DFT results

When Fe2NiZnP [P4/mmm, no. 123] is calculated with DFT (PBEsol) (remark: not the ground state), the volumetric mass density is 6.412 g/cm^3, the mean NN distance is 2.219 Å, the length of lattice vector a is 4.111 Å, the unit cell dimension c is 4.086 Å and the avg. NN distance at the P site (6 neighbors) is 2.052 Å.
When SrCaFeGeO6 [P4_2/mmc, no. 131] is calculated with DFT (PBEsol), the volumetric mass density is 5.397 g/cm^3, the mean NN distance is 2.043 Å, the length of lattice vector a is 5.356 Å and the unit cell dimension c is 7.555 Å.
When Ga2Al2NSb3 [Cm] is calculated with r2SCAN meta-GGA, the volumetric mass density is 5.127 g/cm^3, the mean NN distance is 2.284 Å, the length of lattice vector a is 13.35 Å, the cell length b is 4.017 Å, the unit cell dimension c is 7.043 Å and the interaxial angle β in the conventional cell is 100.8 deg.
When Zr2SiGeO8 [I-4m2] is calculated with r2SCAN meta-GGA, the volumetric mass density is 4.994 g/cm^3, the mean NN distance is 1.760 Å, the length of lattice vector a is 6.675 Å, the unit cell dimension c is 6.137 Å and the avg. NN distance at the Zr site (8 neighbors) is 2.214 Å.
When Y4Sb3Se [Pmm2, no. 25] is calculated with r2SCAN meta-GGA, the volumetric mass density is 5.654 g/cm^3, the mean NN distance is 3.074 Å, the length of lattice vector a is 4.301 Å, the cell length b is 7.334 Å, the unit cell dimension c is 7.447 Å and the avg. NN distance at the Y site (6 neighbors) is 3.086 Å.
When RhCo6Pd [P-6m2, no. 187] is calculated with r2SCAN meta-GGA, the volumetric mass density is 9.926 g/cm^3, the mean NN distance is 2.478 Å, the length of lattice vector a is 5.161 Å, the unit cell dimension c is 4.083 Å and the avg. NN distance at the Pd site (12 neighbors) is 2.578 Å.
We ran r2SCAN meta-GGA on In5Al3P4Sb4 [R3m] and found that its volumetric mass density is 4.667 g/cm^3, its mean NN distance is 2.560 Å, its length of lattice vector a is 4.299 Å, its unit cell dimension c is 84.43 Å and its avg. NN distance at the P site (4 neighbors) is 2.562 Å.
We ran r2SCAN+D3(BJ) on GaB7N8 [Imm2, no. 44] and found that its volumetric mass density is 2.746 g/cm^3, its mean NN distance is 1.477 Å, its length of lattice vector a is 2.578 Å, its cell length b is 26.57 Å, its unit cell dimension c is 4.546 Å and its avg. NN distance at the Ga site (3 neighbors) is 1.648 Å.